Ni5Ga2Si (I4/mmm), neutral Si-on-Ni antisite (next to 8 Ni and 4 Si), 32-atom cell, from the pure elements / MACE-MPA-0 (machine-learned potential) / defect formation energy -0.47 eV
FePt4Ni3 (P4mm, tetragonal), Fe_Pt^× defect (next to 4 Fe, 4 Ni and 4 Pt), 32-atom cell, μi = μi(pure element) / GGA-PBEsol / defect formation energy 0.05 eV
MgLaGa2Al (I-4m2, tetragonal), La_Mg^× defect, 25-atom cell, μi = μi(pure element) / GGA-PBEsol / defect formation energy 1.36 eV
BaRh6Ge4 (P-6m2), neutral Ge vacancy (9-fold site), 33-atom cell, from the pure elements / r²SCAN / defect formation energy 4.52 eV
Mo5Se8Te2, neutral Se vacancy (site 7 of 8) in a sheet, 30-atom cell, from the pure elements / GGA-PBEsol / defect formation energy 2.82 eV
AuCu2In (I-4m2, tetragonal), V_Au^× defect, 36-atom cell, μi = μi(pure element) / r²SCAN / defect formation energy 1.02 eV
Mo2VSnS8 (P3m1, trigonal), Vac_Mo^× defect (site 1 of 2), 36-atom cell, μi = μi(pure element) / r²SCAN (remark: doubtful: it includes the strain energy of another functional's geometry) / defect formation energy 5.94 eV
Fe2Pd (Fd-3m, cubic), Fe_Pd^× defect, 24-atom simulation cell, Pd-rich chemical potentials / GGA-PBEsol / defect formation energy 0.60 eV